DFT results

Crystal, Symmetry, Case, Theory, Remark, Result
Cs2SiF6, Fm-3m, -, HSE06, -, calculated minimum direct energy gap 9.32 eV
TiRb₂H₆, "P6̄m2, no. 187", -, r2SCAN, -, formation energy per atom -0.1 eV per atom
NiGa₂S₄ (nickel gallium sulfide), "P3̄m1, no. 164", -, r2SCAN, -, magnetic moment per atom 0.3 Bohr magnetons per atom
Tc₂LaRbO₆, "P4/mmm, no. 123", -, r2SCAN, -, density 6.79 g cm⁻³; cohesive energy 5.72 eV per atom
Mn₂KF₇, "C2/c, no. 15", -, r2SCAN+U, -, magnetic moment per atom 0.8 Bohr magnetons per atom
MnVSb, "P4/nmm, no. 129", -, r2SCAN, the magnetic order is undecided, largest local moment 3.56 μ_B; magnetization 0.21 T; magnitude of the spin polarisation P at the Fermi energy 81 %
Ni₆MnGe, "P4/mmm, no. 123", -, r2SCAN+rVV10, -, largest local moment 3.52 μ_B; magnetization 0.85 T; magnitude of the spin polarisation P at the Fermi energy 31 %; energy gain of the FM state over the most stable alternative spin configuration 35.1 meV per magnetic atom
KAlSi2S6, P1, -, r2SCAN, -, cell volume per atom 23 A^3/atom
half-Heusler CoMnSb, "F4̄3m, no. 216", -, PBE, -, calculated band gap Eg 0.0 eV
Mn₂LiTeO₆, "Pc, no. 7", -, r2SCAN, -, formation energy per atom -1.8 eV per atom
NaCsS, "P4/nmm, no. 129", -, PBE, -, density 3.34 g cm⁻³; energy relative to competing phases -25 meV per atom; cohesive energy 2.70 eV per atom
CoF₄ (cobalt tetrafluoride), "I4₁md, no. 109", -, a test of r2SCAN+U's magnetic order (no splitting calculated), -, HSE06 mean altermagnetic band splitting 0.000 eV
Al₅C₃N, "P6₃mc, no. 186", compare: mixture, RPBE against the same mixture, -, RPBE energy relative to the mixture of competing phases 48 meV per atom
AgGdSi, "P6̄m2, no. 187", -, r2SCAN, -, calculated band gap Eg 0.0 eV
Pt₂CuLiO₆, "Cm, no. 8", -, r2SCAN, -, density 6.33 g cm⁻³; energy relative to competing phases 87 meV per atom; cohesive energy 4.19 eV per atom
LaVOS2, Pnma, element: V, PBEsol+U+V, -, average Hubbard interaction ⟨U⟩ by the linear-response (LR) method 5.79 eV; mean extended Hubbard parameter V for metal–ligand pairs (linear response) 0.54 eV; d-orbital contribution to the valence band maximum from PBEsol+U+V 1 %